First-principles data

At the PBEsol level, a kink in the step along [1-11] on the (110) surface of ruthenium aluminide (Pm-3m, cubic) (unreconstructed (6 5 -2) vicinal slab, 8.6 Å between kinks, 8.0 Å terraces, kink with a deficit of 0.5 Al atoms relative to the crystal and its terraces, 7-fold coordinated Ru (neighbours within 3.09 Å)) shows a displacement Δz from the ideal bulk site along the outward normal of the vicinal surface of -0.41 Å, an average change from bulk in the lengths of bonds to neighboring atoms of -6.1 % and a centre of the occupied d band (ε_d − E_F) of -2.27 eV. According to r2SCAN, the N-Si pair (N_O–Si_Hf) in zircon-type hafnium silicate (charge 0, Cs symmetry, atom: the defect's N, with 2 Si and 1 Hf as neighbours) (remark: may depend on the cell's size and k-points) has an Einstein wavenumber ν̃_E in the stiffest direction with the remaining atoms held fixed of 776 cm⁻¹, an Einstein-oscillator wavenumber ν̃_E for one atom vibrating along its second-stiffest axis in an otherwise rigid lattice of 421 cm⁻¹ and a lowest principal Einstein frequency of the atom with the rest of the lattice held fixed of 413 cm⁻¹. According to HISS + transition-state theory with r2SCAN prefactors, interstitial H in amorphous In-W oxide (In:W = 5:1) (mean over sites) (remark: a learned potential made the glass; not checked against measurements; leaves out hops that are too fast for the theory, which lowers the mean) has a log10(k/s⁻¹) for the lowest-barrier proton transfer between O atoms at 250 °C, q = +1 of 4.8 and a log10(k/s⁻¹) for the lowest-barrier proton transfer between O atoms at 400 °C, q = +1 of 6.6. At the r2SCAN level, Bi diffusion by exchange with a vacancy in vanadium nitride (P-6m2, hexagonal) (on the V sublattice, in a pair with one V vacancy) (remark: a structure wasn't relaxed in its final electronic state) shows a Bader atomic charge of bismuth in the transition-state configuration of 1.43 e, a μ(Bi) at the transition state of 0.04 Bohr magnetons, a transition-state relaxation volume of 13.9 Å3, a shortest Bi–N separation in the transition-state geometry of 2.23 Å and a shortest Bi–V separation in the transition-state geometry of 2.70 Å. According to RPBE//rev-vdW-DF2, the reaction N2O* → N2* + O* on Ru(0001) precovered with 3.1 Me-amd per nm² (1.59 nm² cell, Me-amd: N,N'-dimethylacetamidinate) (remark: the saddle has no imaginary mode on a rigid slab; the saddle is mainly another motion than the bond's breaking; the clean surface's cell may differ in width) has a ΔΔE_TS (covered − clean, each vs. gas phase) of 0.57 eV. At the HSE06 ΔSCF on r2SCAN+rVV10 geometries level, a surface N atom (bonded to 2 H and Si, and to B of the adsorbate; level with the adsorbate-free surface's top heavy atom) beside intact adsorbed BF3 on Si(100)-(2×1) slab with one NH2 at the same end of every dimer in a row and one H at the opposite end (0.85 nm⁻² coverage) (remark: its lab check passed, but had no case like this) shows an E_B(N 1s) (adsorbate-free surface E_vac = 0, calibrated to one experimental line) of 404.45 eV. At the harmonic transition-state theory on rev-vdW-DF2 level, the reaction SiCl4* → SiCl3* + Cl* on Si-terminated tetragonal WSi2(112) precovered with 12.1 O per nm² (1.24 nm² cell) (remark: this method missed its lab check on clean surfaces' barriers; the surface itself rearranges; the barrier may be too high, as the path starts above the reactants' lowest state; the layer rearranges into a higher form than its reference, and a lower one may exist; may include a further rebuilding of the surface; the barrier may be too low, as DFT didn't follow the whole path; may be too fast, as any rise to the separated fragments isn't counted) shows a log10 of the rate constant of the forward reaction in s⁻¹ at 200 °C of -9.1, a log10 of the rate constant of the forward reaction in s⁻¹ at 300 °C of -5.2 and a log10 of the rate constant of the forward reaction in s⁻¹ at 400 °C of -2.5. At the rev-vdW-DF2//r2SCAN+rVV10 level, the reaction TiCl4 → TiCl3* + Cl* (dissociative adsorption) on bare Re(0001) (1.05 nm² cell) (remark: not checked against measurements; other bonds change too) shows an E_rxn (product vs. separated reactants) of -2.53 eV. According to PBEsol, the amorphous phase of Ni54Al36N10 (quenched from the melt, started from a ferromagnetic spin configuration) (remark: a learned potential made the glass) has an electronic DOS N(ε_F) per atom of 0.55 states/(eV atom). At the ωB97M-V//ωB97X-D3(BJ) level, the gas-phase reaction between RuOF4 and H2S yielding the addition product Ru(OH)(SH)F4 (remark: not checked against measurements; spin-contaminated) shows an enthalpy of reaction at 298 K of -40.3 kJ/mol, a reaction free energy ΔG at 100 °C and 1 bar of -1.5 kJ/mol, a reaction free energy ΔG at 200 °C and 1 bar of 8.9 kJ/mol, a reaction free energy ΔG at 300 °C and 1 bar of 19.1 kJ/mol and a reaction free energy ΔG at 400 °C and 1 bar of 29.0 kJ/mol. According to r2SCAN+rVV10, an antipolar Pbca HfO2 (001) slab in vacuum (6 cation layers) (indexed on a 10.0 × 5.2 × 5.0 Å cell, bare, doped with 1 Al for Hf and 1 interstitial H per 52 Å² cell, dopants in the middle layers) (remark: not checked against measurements; the k-mesh can miss a band edge) has an ionisation potential referenced to the higher of the two faces' vacuum levels of 7.09 eV, an E_vac − E_VBM at the surface with the lower E_vac of 6.21 eV, an electron affinity referenced to the higher of the slab's two vacuum levels of 3.09 eV, a χ (surface with lower E_vac) of 2.21 eV and a calculated energy band gap (counting any surface states) of 4.0 eV. According to LAK on r2SCAN geometries, the O atom (of those within 4 Å) whose 1s level changes most at an O vacancy (charge +2) in amorphous In-Ga-Zn oxide (In:Ga:Zn = 2:3:1) (remark: such values missed their lab check; a learned potential made the glass; some sites include a lasting rearrangement of the glass) has a mean abs(C_Q) of ¹⁷O bonded to 1 In and 2 Ga (7 sites) of 4.59 MHz and an average absolute quadrupolar coupling constant C_Q of O-17, 4 sites bonded to 1 In, 2 Ga and 1 Zn of 2.48 MHz. According to optB88-vdW//rev-vdW-DF2, the reaction Ir(acac)3(g) + 3/4 B2H6(g) → Ir(s) + 3/2 BH2OC(CH3)(CHC(CH3)(O))(g) + 3 C2H4(g) + 3/2 CO2(g) (acac: acetylacetonate) (remark: this method missed its lab check, putting depositions too far uphill) has an E_elec(products) − E_elec(reactants) of -0.27 eV, a ΔG_rxn (200 °C, each gas at 1 bar) of -3.77 eV, a ΔG_rxn (300 °C, each gas at 1 bar) of -4.45 eV and a ΔG_rxn (400 °C, each gas at 1 bar) of -5.12 eV. At the HSE06 on r2SCAN geometries level, an added Nb atom in a-InGaZnO4 (q = +5 e, averaged over the simulation cells) (remark: not checked against measurements; a learned potential made the glass; a saddle is unconfirmed; a lower path may be missing) shows an E_m for migration 10 Å away from the lowest-energy site of 5.34 eV. At the HSE06 level, the C-C pair (C_As–C_As) in CuAu-type As2GaIn (ordered phase of the alloy, minimum-energy defect configuration at each q) (remark: not checked against measurements) shows a relaxation volume at charge +2, Fermi level at the top of the valence band of -5.1 Å3, a relaxation volume in charge state +2 with the Fermi level at the conduction band minimum of 28.2 Å3, a ∂E^f/∂ε_biax, (001) plane, tensile ε > 0, q = +2, E_F = VBM of -51 meV/%, a min. dE_f/dε over orientations (uniaxial stress ∥ [100], tetragonal cell, tensile ε > 0, q = +2, E_F = E_VBM) of -49 meV/% and a max. dE_f/dε over orientations (uniaxial stress ∥ [100], tetragonal cell, tensile ε > 0, q = +2, E_F = E_VBM) of 0 meV/%. According to LDA, monolayer CuGaP2Se6 in the CuInP2S6 structure (antipolar phase with polarization reversed in every other row of cells, on the polar lattice) (remark: not checked against measurements) has a relative energy with respect to the polar structure of -38.1 meV per 10-atom cell. According to DD-PBE0 on r2SCAN geometries, an extra Y atom in hydrogenated amorphous carbon (a-C:H) with 36% H (Fermi level at mid-gap) (remark: not checked against measurements; the glass is a bond-switching model; the cell was lower at charge 0, which isn't counted; an electronic state is unsure) has a minimum-energy charge state q of 1 e. At the ωB97X-D3(BJ) level, the gas-phase proton-transfer reaction RhCl3 + H2O2 → Rh(OOH)Cl2 + HCl (remark: a ground state's spin is unsure) shows a length of the reacting Rh–Cl bond in the first reactant of 2.16 Å, a Mayer bond order in reactant 1 of the Rh–Cl bond involved in the reaction of 1.09 and a Rh Hirshfeld charge (first reactant) of 0.47 e. At the r2SCAN+rVV10 level, the etch step *InCl + HCl(g) → *InCl-Cl + H (on 1 P), where Cl is shared with In (HCl splitting its H-Cl bond; once the site has reacted with 1 HCl) on clean InP(110) (1.47 nm² supercell) (remark: not checked against measurements; a higher saddle may lie on the way; the product is barely a minimum; the saddle covers only a later part of the step; the saddle covers only part of the step) shows a reverse activation energy of 0.01 eV. According to LAK on r2SCAN geometries, an O atom (bonded to 2 In and 1 Ga; 3.62 Å from the defect) at an O vacancy holding one H (charge -1; as H on metal; the missing O was bonded to 2 In and 2 Zn; nearest metals In at 1.7 Å, In at 2.1 Å, Zn at 2.3 Å, Zn at 2.3 Å and In at 3.2 Å) in amorphous mixed oxide of indium, gallium and zinc in the atomic proportions 4:2:3 (remark: such values missed their lab check; a learned potential made the glass; metals trap two of the electrons, and in HSE06 such forms are almost never as stable as charge +1) has a ¹⁷O quadrupole coupling constant (C_Q) of -3.27 MHz. According to HSE06, the Si self-interstitial in 3C-silicon carbide (F-43m, cubic) (spin state with total moment 1 μB for defect charge +3 and 2 μB for defect charge +2) (remark: the spin is unsure; depends on the cell's size) has a triple donor level (+3/+2) above E_v of 1.72 eV and a triple donor level (+3/+2) below E_c of 0.50 eV. According to r2SCAN + T-matrix and Boltzmann transport, a W atom occupying a Ge lattice site in argutite (germanium dioxide) (charge state +2, free-carrier scattering neglected, defect concentration 1 × 10²⁰ cm⁻³) (remark: this method missed its lab check on dopants that give free carriers; the defect's scattering is probably a little low) has an average inverse relaxation time for phonon-defect scattering at 1.5 THz of 120 ns⁻¹, an average inverse relaxation time for phonon-defect scattering at 2 THz of 6.8 ns⁻¹, an average inverse relaxation time for phonon-defect scattering at 3 THz of 32 ns⁻¹, an average inverse relaxation time for phonon-defect scattering at 4 THz of 150 ns⁻¹, an average inverse relaxation time for phonon-defect scattering at 6 THz of 93 ns⁻¹ and an average inverse relaxation time for phonon-defect scattering at 8 THz of 86 ns⁻¹. At the PBEsol ΔSCF on r2SCAN+rVV10 geometries level, a C atom (in C5H7O2, which has no bond to the surface; bonded to O and 2 C; one of 2 alike) of reacted acetylacetone (enol) (split into C5H7O2 (with no bond to the surface) and H (on N)) on β-Si3N4(10-10) with 4.5 NH2 and 4.5 NH per nm² (coverage 0.76 per nm²) (remark: not checked against measurements; other products may be lower) shows a ΔBE of C 1s with respect to C bonded to O and 2 C in isolated acetylacetone (C-O 1.25 Å, C-C 1.43 to 1.50 Å) of -2.09 eV. According to ωB97M-V//ωB97X-D3(BJ), the gas-phase ligand exchange ScCl3 + Si(CH3)3(N(CH3)2) → Sc(N(CH3)2)Cl2 + SiCl(CH3)3 has a quantum tunnelling correction factor at 100 °C from the Eckart model for the highest transition state of 1, a quantum tunnelling correction factor at 200 °C from the Eckart model for the highest transition state of 1, a quantum tunnelling correction factor at 300 °C from the Eckart model for the highest transition state of 1 and a quantum tunnelling correction factor at 400 °C from the Eckart model for the highest transition state of 1. At the HSE06 level, a Sb atom occupying a N lattice site in 2H-aluminum nitride (charge +1, spin 1/2, about C3v symmetry, nucleus: Al with 4 N at 1.88 to 1.90 Å, 3.56 Å from the atom with the most spin, mean of 6 alike) shows an aluminum-27 nuclear quadrupole coupling eQV_zz/h of 2.16 MHz, an EFG asymmetry parameter η of 0.82 and a net unpaired spin inside the atomic Voronoi polyhedron of 0.000 electrons. According to PBEsol ΔSCF on r2SCAN+rVV10 geometries, an O atom (in CHO2; bonded to C; accepting 2 H bonds from O) of reacted HCOOH (split into CHO2 (on Hf) and H (on O)) on HfO2(001) (monoclinic, hydroxylated, bridging OH at 7.6 nm⁻²) (0.95 nm⁻² coverage) (remark: its lab check passed, but had no case like this; other products may be lower) has an E_B(O 1s) (adsorbate-free surface E_vac = 0, calibrated to one experimental line) of 537.04 eV and a XPS chemical shift of O 1s from the substrate component of 1.64 eV. According to r2SCAN with a full core hole, a hydroxyl's O at interstitial H (charge +1) in Ga2O3 in the amorphous phase (remark: such values missed their lab check; a learned potential made the glass; some sites include a lasting rearrangement of the glass) has a center of gravity of the O K-edge absorption from 528 to 548 eV (mean of 31 sites, 1 eV broadening, energy scale calibrated to the measured ZnO peak) of 539.70 eV, a normalized first moment of the O K-edge XAS over 528–548 eV (1 eV broadening, energy axis aligned to the experimental ZnO peak, lowest of 31 sites) of 539.18 eV, a normalized first moment of the O K-edge XAS over 528–548 eV (1 eV broadening, energy axis aligned to the experimental ZnO peak, highest of 31 sites) of 540.16 eV, a 1σ scatter in the centre of gravity of the oxygen K-edge absorption among 31 sites of 0.24 eV, a site-averaged O K-edge XANES centroid for O coordinated by 2 Ga (26 sites, range 528–548 eV, broadening 1 eV, aligned to the experimental ZnO peak) of 539.70 eV and a site-averaged O K-edge XANES centroid for O coordinated by 3 Ga (5 sites, range 528–548 eV, broadening 1 eV, aligned to the experimental ZnO peak) of 539.70 eV. At the r2SCAN on r2SCAN+rVV10 geometries level, an O atom (in C3H9O4Si; bonded to 2 O) of the adsorbed product of the step O-SiHMe(OEt)* + O3 → O-SiMe(OEt)(OOOH)* (earlier: SiHMe(OEt)2 binds at O-H and loses OEt as EtOH) on low-cristobalite SiO2 (101) facet terminated by single silanols at 4.9/nm² (0.61 nm⁻² coverage) (remark: the product may have lower forms) shows a ground-state QTAIM charge of O of -0.04 e. At the TASK level, a Ga vacancy near the interface of Al2SiO5 on GaN(0001) (3.5 Å into the GaN from interface 1, the Ga face, (0001), of GaN against Al2SiO5) (remark: one site in one model; the defect moves or rebonds away from this site; includes a wider rearrangement of the stack; an unsure charge correction; the same calculation in HSE06 missed its lab check) shows an energy of the +4/+3 transition level relative to the valence-band edge of GaN of 0.26 eV. At the HSE06 on r2SCAN geometries level, an O atom (bonded to 2 In and 2 Zn; 2.45 Å from the defect) at an O vacancy with one H 2.9 Å away (charge -1; as H on metal; the missing O was bonded to 1 In and 3 Zn; the metals nearest to the vacant site are Zn at 1.5 Å, Zn at 1.6 Å, Zn at 1.9 Å, In at 2.7 Å and In at 2.9 Å) in non-crystalline In-Zn oxide of metal composition In:Zn = 1:2 (remark: such values missed their lab check; a learned potential made the glass; metals trap two of the electrons, and in HSE06 such forms are almost never as stable as charge +1) shows a ¹⁷O quadrupole coupling constant (C_Q) of 2.88 MHz. At the r2SCAN level, Li on Al's site in luzonite Ga3AlAs4 (P-43m) (an ordered alloy) shows a number of unpaired spins in charge state -1 of 1 and a number of unpaired spins in charge state -2 of 0.0. According to LDA on r2SCAN+rVV10 geometries, a shorted capacitor of wurtzite Al0.67Sc0.33N (0001) on Pt(111) and under Hf-ended HfN(111) (8 cation planes thick, ordered alloy with zigzag chains of the rarer cation, fcc Pt and rock-salt HfN strained to fit the film, abrupt single-domain model, polarized toward the top interface) (remark: the same calculation in HSE06 missed its lab check; a band edge may be pinned at the Fermi level) has an n-type Schottky barrier with polarisation pointing away from the interface of 1.32 eV, an electron injection barrier at the electrode to which the polarization points of 0.14 eV, a φ_Bp at the interface where P points from the electrode into the film of 1.12 eV and a hole barrier Φ_h at the interface with positive bound polarization charge of 2.30 eV.